DFT results

At the r2SCAN+rVV10 with HSE06 band edges level, Sn (110) (I4₁/amd) deposited on AgCuS (010) (Cmcm) (remark: this method failed a lab check: a barrier's change between two metals on one substrate) shows an electron barrier of 0.594 eV and a hole barrier of 0.534 eV.
According to r2SCAN+rVV10 with HSE06 band edges, ZrW₂ (110) (Fd3̄m) deposited on CuAlS₂ (110) (I4̄2d) (remark: this method failed a lab check: a barrier's change between two metals on one substrate) has an electron barrier of 1.29 eV and a hole barrier of 1.84 eV.
According to r2SCAN+rVV10 with HSE06 band edges, P-3m1 NiTe2(0001) on F-43m SiC(110) (remark: this method failed a lab check: a barrier's change between two metals on one substrate) has an electron barrier of 0.620 eV and a hole barrier of 1.60 eV.
According to r2SCAN with HSE06 band edges, Sm deposited on CdS (0001) (remark: this method failed a lab check: a barrier's change between two contacts on one III–V crystal; this method failed a lab check: a barrier's change between two nitrides or other such compounds on Si or Ge; 4f levels left out) has an electron barrier of -0.168 eV and a hole barrier of 2.33 eV.